DFT results

Crystal; System; Theory; Remark; Migration barrier of the Al_Cu–V_Cu complex in the [-101] direction [eV]; Migration barrier of the Al_Cu–V_Cu complex in the [1-21] direction [eV]; Al interstitial/interstitialcy migration energy, [-101] direction [eV]; Al interstitial/interstitialcy migration energy, [1-21] direction [eV]
Al diffusion along the coincidence-site-lattice interface between Cu(111) and Ru(0001); matched at 13:12 surface cells, rotated by 16.1°, Ru strained by -2.7% and -2.7%; r2SCAN; "this method missed its lab check; an idealized interface"; 0.87; 0.87; 0.45; 0.45